First-principles data

At the DFT (r2SCAN) level, a Ga atom (with a share of the trapped electrons; neighbours O at 1.89, 1.90 and 1.93 Å; nearest metal Ga at 2.56 Å; 1.77 Å from the defect) at an O vacancy (charge 0; the missing O was bonded to 3 Ga; nearest metals Ga at 1.5 Å, Ga at 1.8 Å, Ga at 2.4 Å, Ga at 2.9 Å and In at 3.6 Å) in amorphous In-Ga oxide (In:Ga = 1:5) (remark: a learned potential made the glass) shows a change in s-orbital occupation in the atomic sphere relative to the same atom in the defect-free structure of 0.09.
According to DFT (r2SCAN), an In atom (with a share of the trapped electrons; neighbours O at 2.08, 2.11, 2.14 and 2.30 Å; nearest metal In at 2.86 Å; 1.54 Å from the defect) at an O vacancy (charge 0; the missing O was bonded to 4 In; nearest metals In at 1.5 Å, In at 1.9 Å, In at 2.4 Å, In at 2.6 Å and In at 3.7 Å) in amorphous multicomponent oxide with In, Ga and Zn cations in a mole ratio of 10:1:1 (remark: a learned potential made the glass; includes a lasting rearrangement of the glass) has a change in s-orbital occupation in the atomic sphere relative to the same atom in the defect-free structure of 0.09.
According to DFT (r2SCAN), an In atom (with a share of the trapped electrons; neighbours O at 2.18, 2.48 and 2.50 Å; nearest metal Zn at 3.24 Å; 2.26 Å from the defect) at an O vacancy holding two H (charge 0; as one H on metal and a hydroxyl; the missing O was bonded to 3 In; nearest metals In at 2.0 Å, In at 2.2 Å, In at 2.3 Å, Zn at 3.0 Å and In at 3.2 Å) in am-InGaZnO4 (remark: a learned potential made the glass; includes a lasting rearrangement of the glass) has a change in s-orbital occupation in the atomic sphere relative to the same atom in the defect-free structure of 0.43.
According to DFT (r2SCAN), an In atom (with a share of the trapped electrons; neighbours O at 2.06, 2.14 and 2.15 Å; nearest metal In at 2.84 Å; 1.44 Å from the defect) at an O vacancy (charge 0; the missing O was bonded to 3 In; nearest metals In at 1.4 Å, In at 2.1 Å, In at 2.2 Å, Ga at 3.1 Å and Zn at 3.3 Å) in amorphous multicomponent oxide with In, Ga and Zn cations in a mole ratio of 2:3:1 (remark: a learned potential made the glass) has a change in s-orbital occupation in the atomic sphere relative to the same atom in the defect-free structure of 0.13.
According to DFT (r2SCAN), an In atom (with a share of the trapped electrons; neighbours O at 2.07, 2.17 and 2.18 Å; nearest metal In at 2.89 Å; 1.57 Å from the defect) at an O vacancy with one H 2.6 Å away (charge -1; as H on metal; the missing O was bonded to 2 In and 2 Zn; the metals nearest to the vacant site are In at 1.6 Å, In at 1.9 Å, Zn at 2.6 Å, Zn at 2.7 Å and Zn at 2.9 Å) in amorphous In-Ga-Zn oxide (In:Ga:Zn = 5:1:6) (remark: a learned potential made the glass; it may ionize in a larger cell; metals trap two of the electrons, and in HSE06 such forms are almost never as stable as charge +1) has a change in s-orbital occupation in the atomic sphere relative to the same atom in the defect-free structure of 0.14.
According to DFT (r2SCAN), an In atom (with a share of the trapped electrons; neighbours O at 2.10, 2.21, 2.22 and 2.64 Å; nearest metal Zn at 2.60 Å; 1.75 Å from the defect) at an O vacancy with one H 3.1 Å away (charge -1; as H on metal; the missing O was bonded to 2 Ga and 1 Zn; the metals nearest to the vacant site are In at 1.8 Å, Zn at 2.1 Å, Ga at 2.7 Å, In at 3.0 Å and Ga at 3.1 Å) in amorphous multicomponent oxide with In, Ga and Zn cations in a mole ratio of 1:1:2 (remark: a learned potential made the glass; it may ionize in a larger cell; metals trap two of the electrons, and in HSE06 such forms are almost never as stable as charge +1) has a change in s-orbital occupation in the atomic sphere relative to the same atom in the defect-free structure of 0.21.
According to DFT (r2SCAN), an In atom (with a share of the trapped electrons; neighbours O at 2.05, 2.22, 2.23, 2.39 and 2.42 Å; nearest metal In at 2.95 Å; 4.48 Å from the defect) at interstitial H (charge -1; as a hydroxyl; nearest metals Ga at 2.3 Å, In at 2.7 Å, In at 2.8 Å, In at 2.9 Å and In at 3.1 Å) in amorphous In-Ga oxide (In:Ga = 3:1) (remark: a learned potential made the glass; metals trap two of the electrons, and in HSE06 such forms are almost never as stable as charge +1; includes a lasting rearrangement of the glass) has a change in s-orbital occupation in the atomic sphere relative to the same atom in the defect-free structure of 0.06.
According to DFT (r2SCAN), an In atom (with a share of the trapped electrons; neighbours O at 2.08, 2.18, 2.21 and 2.23 Å; nearest metal In at 2.99 Å; 1.88 Å from the defect) at an O vacancy with one H 4.0 Å away (charge -1; as H on metal; the missing O was bonded to 4 In; the metals nearest to the vacant site are In at 1.7 Å, In at 1.9 Å, In at 2.0 Å, Zn at 3.7 Å and Ga at 3.8 Å) in amorphous In-Ga-Zn oxide (In:Ga:Zn = 4:1:1) (remark: a learned potential made the glass; metals trap two of the electrons, and in HSE06 such forms are almost never as stable as charge +1) has a change in s-orbital occupation in the atomic sphere relative to the same atom in the defect-free structure of 0.07.
At the DFT (r2SCAN) level, an In atom (with a share of the trapped electrons; neighbours O at 2.08, 2.11, 2.50 and 2.56 Å; nearest metal In at 2.97 Å; 1.64 Å from the defect) at an O vacancy (charge 0; the missing O was bonded to 4 In; nearest metals In at 1.6 Å, In at 2.2 Å, In at 2.2 Å, In at 2.6 Å and In at 3.6 Å) in amorphous In-Ga oxide (In:Ga = 2:1) (remark: a learned potential made the glass) shows a change in s-orbital occupation in the atomic sphere relative to the same atom in the defect-free structure of 0.16.
According to DFT (r2SCAN), a Zn atom (with a share of the trapped electrons; neighbours O at 1.94, 2.00 and 2.19 Å; nearest metal Ga at 2.53 Å; 1.48 Å from the defect) at an O vacancy (charge 0; the missing O was bonded to 1 In, 1 Ga and 1 Zn; nearest metals Zn at 1.5 Å, Ga at 1.7 Å, In at 2.5 Å, In at 3.1 Å and Ga at 3.4 Å) in amorphous multicomponent oxide with In, Ga and Zn cations in a mole ratio of 3:2:1 (remark: a learned potential made the glass) has a change in s-orbital occupation in the atomic sphere relative to the same atom in the defect-free structure of 0.07.
According to DFT (r2SCAN), an In atom (with a share of the trapped electrons; neighbours O at 2.15, 2.17, 2.18 and 2.23 Å; nearest metal In at 2.96 Å; 3.28 Å from the defect) at interstitial H (charge -1; as a hydroxyl; nearest metals Ga at 2.4 Å, In at 2.5 Å, In at 2.6 Å, Ga at 3.1 Å and In at 3.2 Å) in amorphous oxide of In and Ga in the atomic ratio 1:1 (remark: a learned potential made the glass; metals trap two of the electrons, and in HSE06 such forms are almost never as stable as charge +1; includes a lasting rearrangement of the glass) has a change in s-orbital occupation in the atomic sphere relative to the same atom in the defect-free structure of 0.09.
According to DFT (r2SCAN), a Ga atom (with a share of the trapped electrons; neighbours O at 1.87, 1.96 and 2.21 Å; nearest metal In at 2.68 Å; 1.25 Å from the defect) at an O vacancy (charge 0; the missing O was bonded to 1 In and 2 Ga; nearest metals Ga at 1.2 Å, In at 2.2 Å, Ga at 2.6 Å, Ga at 2.8 Å and Ga at 3.5 Å) in amorphous oxide of In and Ga in the atomic ratio 1:2 (remark: a learned potential made the glass) has a change in s-orbital occupation in the atomic sphere relative to the same atom in the defect-free structure of 0.19.
According to DFT (r2SCAN), a Ga atom (with a share of the trapped electrons; neighbours O at 1.91, 1.93 and 1.96 Å; nearest metal Zn at 2.37 Å; 2.37 Å from the defect) at an O vacancy holding one H (charge -1; as H on metal; the missing O was bonded to 2 Ga and 1 Zn; nearest metals Zn at 1.8 Å, Ga at 1.8 Å, Ga at 2.4 Å, Ga at 3.0 Å and Ga at 3.2 Å) in amorphous Ga-Zn oxide (Ga:Zn = 2:1) (remark: a learned potential made the glass; it may ionize in a larger cell; metals trap two of the electrons) has a change in s-orbital occupation in the atomic sphere relative to the same atom in the defect-free structure of 0.14.
At the DFT (r2SCAN) level, a Zn atom (with a share of the trapped electrons; neighbours O at 1.94, 1.95 and 2.07 Å; nearest metal Zn at 2.42 Å; 4.34 Å from the defect) at interstitial H (charge -1; as a hydroxyl; nearest metals Zn at 2.4 Å, Zn at 2.4 Å, In at 2.6 Å, Zn at 2.7 Å and In at 2.9 Å) in amorphous oxide of In and Zn in the atomic ratio 1:5 (remark: a learned potential made the glass; it may ionize in a larger cell; metals trap two of the electrons, and in HSE06 such forms are almost never as stable as charge +1) shows a change in s-orbital occupation in the atomic sphere relative to the same atom in the defect-free structure of 0.05.
According to DFT (r2SCAN), an In atom (with a share of the trapped electrons; neighbours O at 2.05, 2.13 and 2.23 Å; nearest metal In at 3.00 Å; 4.37 Å from the defect) at interstitial H (charge -1; as a hydroxyl; nearest metals In at 2.3 Å, In at 2.6 Å, In at 2.7 Å, In at 2.9 Å and In at 3.0 Å) in am-In2O3 (remark: a learned potential made the glass; metals trap two of the electrons, and in HSE06 such forms are almost never as stable as charge +1; includes a lasting rearrangement of the glass) has a change in s-orbital occupation in the atomic sphere relative to the same atom in the defect-free structure of 0.16.
According to DFT (r2SCAN), a Zn atom (with a share of the trapped electrons; neighbours O at 1.89, 2.04 and 2.14 Å; nearest metal Zn at 2.39 Å; 3.36 Å from the defect) at interstitial H (charge -1; as a hydroxyl; nearest metals Zn at 2.2 Å, Zn at 2.4 Å, Ga at 2.4 Å, Zn at 2.7 Å and Zn at 2.8 Å) in amorphous In-Ga-Zn oxide (In:Ga:Zn = 1:3:6) (remark: a learned potential made the glass; metals trap two of the electrons, and in HSE06 such forms are almost never as stable as charge +1; includes a lasting rearrangement of the glass) has a change in s-orbital occupation in the atomic sphere relative to the same atom in the defect-free structure of 0.10.
According to DFT (r2SCAN), a Ga atom (with a share of the trapped electrons; neighbours O at 1.87, 1.90 and 1.99 Å; nearest metal Ga at 2.46 Å; 4.18 Å from the defect) at interstitial H (charge -1; as a hydroxyl; nearest metals Zn at 2.4 Å, Zn at 2.5 Å, Ga at 2.6 Å, Ga at 2.8 Å and Zn at 3.0 Å) in amorphous oxide of Ga and Zn in the atomic ratio 1:1 (remark: a learned potential made the glass; metals trap two of the electrons; includes a lasting rearrangement of the glass) has a change in s-orbital occupation in the atomic sphere relative to the same atom in the defect-free structure of 0.09.
According to DFT (r2SCAN), an In atom (with a share of the trapped electrons; neighbours O at 2.18, 2.21, 2.24 and 2.31 Å; nearest metal In at 2.81 Å; 2.14 Å from the defect) at an O vacancy holding one H (charge -1; as H on metal; the missing O was bonded to 3 In and 1 Zn; nearest metals In at 1.9 Å, In at 2.1 Å, In at 2.6 Å, Zn at 2.7 Å and In at 2.9 Å) in amorphous oxide of In and Zn in the atomic ratio 2:1 (remark: a learned potential made the glass; it may ionize in a larger cell; metals trap two of the electrons, and in HSE06 such forms are almost never as stable as charge +1) has a change in s-orbital occupation in the atomic sphere relative to the same atom in the defect-free structure of 0.13.
According to DFT (r2SCAN), an In atom (with a share of the trapped electrons; neighbours O at 2.15, 2.17, 2.23, 2.32 and 2.33 Å; nearest metal Ga at 3.03 Å; 1.99 Å from the defect) at an O vacancy with one H 2.2 Å away (charge -1; as H on metal; the missing O was bonded to 4 In; the metals nearest to the vacant site are In at 1.8 Å, In at 2.0 Å, In at 2.4 Å, In at 2.6 Å and In at 3.7 Å) in amorphous multicomponent oxide with In, Ga and Zn cations in a mole ratio of 3:1:1 (remark: a learned potential made the glass; it may ionize in a larger cell; metals trap two of the electrons, and in HSE06 such forms are almost never as stable as charge +1) has a change in s-orbital occupation in the atomic sphere relative to the same atom in the defect-free structure of 0.07.
At the DFT (r2SCAN) level, an In atom (with a share of the trapped electrons; neighbours O at 2.07, 2.26, 2.37 and 2.56 Å; nearest metal In at 2.82 Å; 3.34 Å from the defect) at interstitial H (charge -1; as a hydroxyl; nearest metals In at 2.6 Å, Ga at 2.7 Å, In at 2.8 Å, Ga at 2.8 Å and In at 2.8 Å) in amorphous multicomponent oxide with In, Ga and Zn cations in a mole ratio of 2:2:1 (remark: a learned potential made the glass; metals trap two of the electrons, and in HSE06 such forms are almost never as stable as charge +1; includes a lasting rearrangement of the glass) shows a change in s-orbital occupation in the atomic sphere relative to the same atom in the defect-free structure of 0.20.